gas-phase reaction Cu(OiPr) → Cu(OH) + propene by CCSD(T)//ωB97M-V (remark: not checked against measurements) -> activation enthalpy at 298 K (one step) 228.4 kJ/mol
the gas-phase reaction AlH2I → AlH + HI by CCSD(T)//ωB97M-V (remark: the same calculation in ωB97M-V missed its lab check on main-group barriers; the saddle lies below the separated products) -> activation enthalpy at 298 K (one step) 252.2 kJ/mol